First-principles data

[r2SCAN-D4//ωB97X-D3(BJ)] electron-attachment-induced NCO loss from gas-phase MgCl(NCO) giving MgCl⁻ (remark: not checked against measurements): thermodynamic threshold energy at 0 K = 3.16 eV
[HSE06 at r2SCAN's lattice] monoclinic ZrO2 in P21/c, Nb on Zr's site next to interstitial H, charge 0, C1 symmetry, local vibrational mode: the highest of 3, mainly a stretch of Nb-H: vibrational frequency in the harmonic approximation = 1968 cm-1
[scalar-relativistic MP2] an isolated pair of neutral Fe and Ta atoms, lowest electronic state found, spin-unrestricted (remark: unlike r2SCAN's): Nα − Nβ at R = 0.4 Å = 3
[DFT (PBEsol)] polar orthorhombic (Pca21) ZrO2 with Lu on 6.25% of the cation sites and compensating vacancies on 1.56% of the O sites, stress-free, one quasi-random Zr30Lu2O63 cell, single domain, axis 1 the long one and 3 along the polarization as counted from fluorite (remark: not checked against measurements): C11 = 351 GPa, C22 = 365 GPa, C33 = 361 GPa, C23 = 126 GPa, C13 = 114 GPa, C12 = 144 GPa
[optB88-vdW on rev-vdW-DF2 geometries] bare anatase TiO2(101), ordered monolayer of the sulfonic acid C8H18O3S (R-SO3H → RSO3* + H*, R = octyl, H* on a surface anion), 3.45 molecules per nm², 2 per cell (remark: this kind of calculation missed its lab check; such changes were mostly too negative): surface-dipole contribution to the work function change on coating (vacuum-level step, no band bending) = -0.84 eV
[DFT (r2SCAN)] amorphous In-Zn oxide (In:Zn = 2:1), In atom (bonded to 6 O at 2.12 to 2.37 Å), defect-free, quenched sample 2 (remark: such values missed their lab check, which had only other elements; a learned potential made the glass): ¹¹⁵In NQCC (C_Q) = 243 MHz, EFG tensor asymmetry = 0.55
[HSE06 ΔSCF on r2SCAN+rVV10 geometries] non-crystalline InGaZnO4 carrying 6.9 OH per nm² of surface, O atom (in C2H7InNO; bonded to H and In; accepting an H bond from O, donating an H bond to O) of the adsorbed product of the step O-In(NMe2)2* + H2O → O-In(NMe2)(OH)* + HNMe2 (earlier: In(NMe2)3 monomer binds at O-H and loses NMe2 as HNMe2), adsorbate coverage of 0.86 per nm² (remark: not checked against measurements; one small patch, and a learned potential made the glass; the surface is metastable, as it has a lower form; the product may have lower forms): O 1s binding energy shift relative to O bonded to 2 H in gas-phase H2O = -3.56 eV
[r2SCAN on HSE06 geometries] HfZrO4 in Pc, La on Hf's site, polar orthorhombic phase, Hf and Zr in alternate (001) planes, charge +1, spin 1, about C1 symmetry, nucleus: O with 1 Hf at 2.01 Å, 1 Zr at 2.15 Å, 1 O at 2.31 Å and 1 La at 2.49 Å, 2.31 Å from the atom with the most spin (remark: a lower, rearranged state exists; the defect's images may have set the spin's place): nuclear quadrupole coupling constant of ¹⁷O = -5.28 MHz, Voronoi spin population of the atom = 0.343 electrons
[ωB97X-D3(BJ)] gaseous AlMeI2⁺, doublet, cation of: diiodo(methyl)aluminium: zero-point vibrational energy (ZPVE) = 1.028 eV, highest ν_harm = 3163 cm-1
[HSE06 (relaxed in HSE06)] O interstitial in an amorphous In-Zn mixed oxide (In:Zn = 1:3 by moles of metal), site mean (remark: a learned potential made the glass; not checked against measurements, and a related check on crystals missed): U_eff = -0.81 eV
[r2SCAN ΔSCF on r2SCAN+rVV10 geometries] alpha-quartz SiO2(0001) bearing 9.7 geminal silanol groups per square nanometer, C atom (in C8H26N4Sn; bonded to 3 H and N; one of 8 alike) of reacted Sn(NMe2)4 (turned into C8H26N4Sn (with H2 from the slab, on O)), adsorbate coverage of 0.70 per nm² (remark: its lab check passed, but had no case like this; other products may be lower): C 1s core ionization energy (relative to the vacuum level of the surface with no adsorbate, calibrated using one experimental peak) = 291.61 eV
[DFT (r2SCAN)] near-interface Si dangling-bond defect backed by one Si and two O in SiO2 on Si(111), 1.4 Å into the amorphous SiO2 from interface 1, total charge 0, reaction: Si• + NH3 → Si-NH2 + H (remark: one path at one site in one model; the released atom ends up bonded, not free; an end point may not be fully relaxed; more than one step, with one saddle converged; not checked against measurements): forward reaction barrier = 0.13 eV
[optB88-vdW//rev-vdW-DF2] elementary step AlH(CH3)2Cl* + * → Al(CH3)2Cl* + H* on Al3Ta(110) with Al termination (remark: this method puts whole depositions too far uphill): ΔEr (each adsorbed species calculated separately) = 0.21 eV
[r2SCAN + T-matrix and Boltzmann transport] wurtzite AlN in P63mc, Sr on Al's site, charge -1, no free-carrier scattering, 1e20 defects/cm³ (remark: this method missed its lab check on dopants that give free carriers; the defect's scattering is probably a little low): mean phonon relaxation rate due to defect scattering at 2 THz = 5.0 ns⁻¹, mean phonon relaxation rate due to defect scattering at 3 THz = 370 ns⁻¹, mean phonon relaxation rate due to defect scattering at 4 THz = 200 ns⁻¹, mean phonon relaxation rate due to defect scattering at 6 THz = 100 ns⁻¹, mean phonon relaxation rate due to defect scattering at 8 THz = 120 ns⁻¹, mean phonon relaxation rate due to defect scattering at 12 THz = 110 ns⁻¹
[ωB97M-V/SMD//B3LYP-D4] cleavage of the Ga–P bond by HBr in water for the GaCl2(H2O)-PH2 cluster model of GaP, 3 additional explicit water molecules, 1 M preassociated etchant, incoming ligand binds to the metal first (remark: this method missed its lab check; the change with temperature is unreliable; the metal has fewer neighbors than in many solids, so may react far more easily than its film; the metal may hold too few waters; ωB97M-V's barriers on metals are below measured ones): ΔG‡(80 °C, largest rise from reactants or any earlier minimum) = 53.1 kJ/mol, lg(k/s⁻¹) per bond from Eyring theory at 80 °C and c(preassociated etchant) = 1 mol/L = 5.0
[transition-state theory on r2SCAN-D4//PBE0-D3(BJ)] gas-phase reaction GaH2(OEt) → GaH3 + MeCHO (remark: not checked against measurements; the saddle lies below the separated products): common logarithm of the unimolecular rate coefficient in the high-pressure limit (s⁻¹), 200 °C = 0.8, common logarithm of the unimolecular rate coefficient in the high-pressure limit (s⁻¹), 300 °C = 3.0, common logarithm of the unimolecular rate coefficient in the high-pressure limit (s⁻¹), 400 °C = 4.5